At the HSE06 hybrid DFT level, Hf<sub>4</sub>TiC<sub>2</sub>N<sub>3</sub> (space group #71) (remark: doubtful: it includes the strain energy of another functional's geometry) shows an energy of formation of -1.50 eV/atom. According to DFT (PBEsol), MgZnO2 (space group P4/nmm) has an energy of formation of -2.07 eV/atom. According to rVV10, a 2D sheet of Hf<sub>2</sub>SnSSe<sub>5</sub> (space group #8) (layer count 1) has an energy of formation of -0.86 eV/atom. According to HSE06 hybrid DFT, the Rb-Al-In compound Rb<sub>4</sub>Al<sub>3</sub>In<sub>3</sub> (space group #44) has an energy of formation of -0.04 eV/atom. According to DFT (PBEsol), the Ta-Nb-W compound Ta<sub>4</sub>NbW<sub>5</sub> (space group #123) has an energy of formation of -0.09 eV/atom. According to SevenNet-0+D3(BJ) (machine-learned potential), the zirconium hafnium selenide ZrHf<sub>2</sub>Se<sub>6</sub> (space group #162) has an energy of formation of -1.36 eV/atom. At the DFT-LDA level, the Ti-Ni compound Ti<sub>3</sub>Ni (space group #194) (remark: doubtful: it includes the strain energy of another functional's geometry) shows an energy of formation of -0.09 eV/atom. At the HSE06 hybrid DFT level, KNi2TeSe (space group Cmcm) shows an energy of formation of -0.50 eV/atom. At the HSE06 hybrid DFT level, Ta<sub>4</sub>Se<sub>3</sub>S<sub>3</sub> (space group #6) shows an energy of formation of -0.99 eV/atom. At the DFT (PBEsol) level, Ca2NiCuSn4 (space group Amm2) shows an energy of formation of -0.46 eV/atom. According to DFT (PBEsol), Mg<sub>2</sub>ZnBN<sub>3</sub> (space group #194) has an energy of formation of -0.74 eV/atom. At the DFT (PBEsol) level, Be2SnSiSb3As (space group P1) shows an energy of formation of 0.03 eV/atom. According to MS1, the Sc-Pd-Sn compound Sc<sub>2</sub>Pd<sub>2</sub>Sn (space group #127) (remark: doubtful: it includes the strain energy of another functional's geometry) has an energy of formation of -0.97 eV/atom. At the r2SCAN meta-GGA level, SnGe<sub>8</sub>C (space group #8) shows an energy of formation of 0.25 eV/atom. At the DFT-LDA level, the Zr-Ru compound Zr<sub>5</sub>Ru (space group #12) (remark: doubtful: it includes the strain energy of another functional's geometry) shows an energy of formation of -0.16 eV/atom. At the HSE06 hybrid DFT level, the Mo-Pd compound MoPd<sub>8</sub> (space group #139) (remark: doubtful: it includes the strain energy of another functional's geometry) shows an energy of formation of -0.14 eV/atom.